At the PET-OMAD-S (machine-learned potential) level, Cs2Pb2Cl3Br3 (P-4m2) (+2% biaxial strain in the (001) plane) shows a ΔE vs. the undeformed cell of 4.924 meV/atom and a mean in-plane stress σ∥ (positive = tensile) of 1.006 GPa.